Calculated properties

## monoclinic SiO2 [C2], (001) biaxial strain, ε∥ = +1.5%, ε⊥ = 0
BKS (force field) results
strain energy: 4.485 meV per atom
average in-plane stress (tensile positive): 2.675 GPa

## monoclinic ordered Mg0.5Zn0.5SiO3 [C2/c], shear strain of +0.75% between the [100] and [010] directions
rigid-ion Morse (force field) results
strain energy: 0.092 meV per atom
τ: 0.364 GPa

## monoclinic ordered Ge0.5Si0.5O2 [C2], ε_[100] = +1.5%, uniaxial
PET-MAD-S 1.6 (machine-learned potential) results
strain energy: 0.704 meV per atom
axial stress under uniaxial loading (tensile positive): 0.987 GPa

## thortveitite-type Mg2As2O7, +2% [100] uniaxial strain, lateral dimensions fixed
r2SCAN results
strain energy: 2.077 meV per atom
axial stress under uniaxial loading (tensile positive): 3.232 GPa

## tetragonal Na-Gd-Ga compound NaGdGa6 [P4/mmm], -3% isotropic strain within the (110) plane
CHGNet 0.3.0 (machine-learned potential) results
strain energy: 3.531 meV per atom
average in-plane stress (tensile positive): -1.012 GPa

## hexagonal ZnCr4SiC2 [P-6m2], +0.8% isotropic strain within the (0001) plane
PET-OMAD-S (machine-learned potential) results
strain energy: 1.418 meV per atom
average in-plane stress (tensile positive): 2.619 GPa

## rhombohedral Zn7S4Se3 [R3m], (0001) biaxial strain, ε∥ = +2.4%, ε⊥ = 0
Stillinger-Weber (force field) results
strain energy: 13.63 meV per atom
average in-plane stress (tensile positive): 4.149 GPa

## rhombohedral ordered CdSnS0.5Se1.5 [R3m], -1% isotropic strain within the (10-10) plane
PET-MAD-S 1.6 (machine-learned potential) results
strain energy: 1.203 meV per atom
average in-plane stress (tensile positive): -0.856 GPa

## monoclinic Ag [C2/m], -1.2% isotropic strain within the (001) plane
CHGNet 0.3.0 (machine-learned potential) results
remark: doubtful
strain energy: 0.688 meV per atom
average in-plane stress (tensile positive): -0.596 GPa

## trigonal Ta6C2N [P312], +0.75% isotropic strain within the (0001) plane
MACE-MPA-0 (machine-learned potential) results
strain energy: 2.081 meV per atom
average in-plane stress (tensile positive): 3.174 GPa

## TiSiO4 [C2], +1% biaxial strain in the (001) plane
CHGNet 0.3.0 (machine-learned potential) results
strain energy: 1.520 meV per atom
average in-plane stress (tensile positive): 1.172 GPa

## hexagonal ordered W0.5Mo0.5Se2 [P-6m2], (0001) biaxial strain, ε∥ = +3%, ε⊥ = 0
GFN1-xTB (tight binding) results
strain energy: 18.69 meV per atom
average in-plane stress (tensile positive): 4.863 GPa